Simulation summary

Y<sub>17</sub>Zr<sub>6</sub>TiO<sub>36</sub> [P1, No. 1]
functional: r2SCANh
remark: the magnetic order is undecided
largest atomic magnetic moment: 1.31 μ_B
volume magnetization μ<sub>0M</sub>: 0.01 T

B<sub>4</sub>C [Cm, No. 8]
functional: the Wannier-Mott model (on r2SCAN's masses and permittivity)
remark: by the Wannier-Mott model
calculated exciton binding energy included in the optical gap: 0.12 eV

Ag<sub>2</sub>MgGeO<sub>4</sub> [Pc, No. 7]
functional: DFT-r2SCAN
mass density: 5.67 g/cm^3
formation energy with respect to competing phases: 39 meV/atom
cohesive energy: 4.32 eV/atom

příbramite (CuSbSe<sub>2</sub>)
functional: DFT-HSE06
calculated E<sub>gap</sub>: 1.20 eV
experiment: band gap 1.09 eV (approximate value)